First-principles data

compound	symmetry	system	theory	net spin moment [μ_B/atom]
trigonal BaCo2F6	P-31m, No. 162	-	LDA+U	0.67
B2 MnRh	-	-	vdW-DF-cx+SOC	2.04
tetragonal Rb2MoOBr5	I4mm, No. 107	-	mBEEF	0.11
tetragonal Fe3Ni4Ge	P4/mmm, No. 123	at a pressure of 8 GPa	TASK	1.38